Computed values

Compound, System, Method, Remark, Vertical level above valence band of In0.5Ga0.5As (charge +3 to +2) [eV], Relaxation energy after the vertical transition (charge +3 to +2) [eV], Vertical level above valence band of In0.5Ga0.5As (charge +2 to +3) [eV], Relaxation energy after the vertical transition (charge +2 to +3) [eV], Mass-weighted displacement ΔQ between the charge states (+3/+2) [amu^½ Å]
Ga vacancy near the Al₂O₃/In₀.₅Ga₀.₅As(110) interface, "9.1 Å into In₀.₅Ga₀.₅As from interface 2, lower (110) face of In₀.₅Ga₀.₅As against Al₂O₃, site bonded to 4 As", HSE06, one site in one model; a metastable level; the defect moves or rebonds away from this site; this method missed its lab check, 0.58, 0.47, -0.46, 0.57, 9.0